formula; symmetry; case; theory; a-axis length [Å]; cell parameter along the c axis [Å]; theoretical density [g/cm^3]; mean nearest-neighbour distance [Å]
BeCdO2; I-42d; at 12 GPa; DFT (r2SCAN); 4.641; 7.137; 6.630; 1.762